Calculated properties

We ran harmonic transition-state theory on r²SCAN+rVV10//rev-vdW-DF2 on the surface reaction SiClF$_{2}$_ads → SiF$_{2}$_ads + Cl_ads on tetragonal MoSi$_{2}$(110) terminated by both Mo and Si atoms (remark: the same calculation in rev-vdW-DF2 missed its lab check on barriers) and found that its log₁₀ of the forward rate constant k$_{f}$ (s⁻¹) at 200 °C is 12.0, its log₁₀ of the forward rate constant k$_{f}$ (s⁻¹) at 300 °C is 12.2, its log₁₀ of the forward rate constant k$_{f}$ (s⁻¹) at 400 °C is 12.3 and its log10 of the backward rate constant in site⁻¹ s⁻¹ at 300 °C and unit coverages is 12.1.
We ran HSE06-D3(BJ)//r²SCAN+rVV10 on the reaction O-TiI3* + H2O → O-TiI2(OH)* + HI (co-reactant's ligand exchange; following O-H* + TiI4 → O-TiI3* + HI; the grafted Ti is bonded to one O and one OH of the surface) on hydroxylated anatase TiO2(001), with 4.7 terminal OH per nm² (1.28 nm² cell) (remark: not checked against measurements) and found that its adsorption energy before reaction (negative if bound) is -0.95 eV, its E(separated products) − E(separated reactants) is 0.11 eV, its best-site reaction energy including product desorption, from separated reactants to separated products (best of the sites found) is -0.09 eV, its E$_{rxn}$ with the gaseous product still adsorbed, relative to the separated reactants is 0.01 eV and its ΔE$_{des}$ of the gaseous product is 0.10 eV.
We ran PBE0-D3(BJ)/SMD//B3LYP-D4 on the Si–H bond of the SiGe model cluster SiH(GeH$_{3}$)$_{2}$–H oxidized by aqueous H$_{2}$O$_{2}$ in the presence of HF (stepwise oxidation mechanism, with 3 additional explicit waters, etchant as a preformed complex at 1 M) (remark: this method missed its lab check; the change with temperature is unreliable) and found that its log10 of the Eyring rate constant per bond (s⁻¹) at 80 °C and 1 M preassociated etchant is -8.4.
When Hf diffusion by exchange with a vacancy in cubic RuSi (ruthenium silicide) [Pm-3m, No. 221] (on the Si sublattice, in a pair with one Si vacancy) is calculated with RPBE on r²SCAN geometries (remark: not checked against measurements), the impurity–vacancy binding energy (positive if attractive) is 0.22 eV.